Computed values

PtBiTe (No. 198), Te-site Se, 1 in every 8 substituted by SevenNet-l3i5 (machine-learned potential) => energy of substitution 0.07 eV
Si4GeC3 (P-43m), As substituting for Ge, 1 in 4 by DFT-PBEsol (remark: doubtful: it includes the strain energy of another functional's geometry) => energy of substitution -1.37 eV
HfPtSe3Te (No. 156), Hf-site Zr, 1 in every 4 substituted by PBE+D3(BJ) => energy of substitution -0.08 eV
Hf4CN3 (No. 166), N-site P (site 1 of 2), 1 in every 12 substituted by r2SCAN+rVV10 (remark: doubtful: it includes the strain energy of another functional's geometry) => energy of substitution 3.55 eV
Bi2O2S (I4/mmm), N substituting for O, 1 in 10 by DFT-PBEsol => energy of substitution 4.06 eV
alpha-Si3N4, N-site S (site 4 of 4), 1 in every 16 substituted by DFT-PBE (remark: doubtful: it includes the strain energy of another functional's geometry) => energy of substitution 4.65 eV
K2NiF4-type Rb2MgF4, Mg-site Au, 1 in every 5 substituted by DFT-PBE (remark: doubtful: it includes the strain energy of another functional's geometry) => energy of substitution 8.83 eV
ZnWO4 (No. 13), O-site N (2-fold site), 1 in every 16 substituted by r2SCAN+rVV10 (remark: doubtful: it includes the strain energy of another functional's geometry) => energy of substitution 4.92 eV